{"compound": "orthorhombic SnHg3Se4", "space_group": "Pmn21, No. 31", "method": "SevenNet-0 (machine-learned potential)", "formation energy [eV atom⁻¹]": -0.23}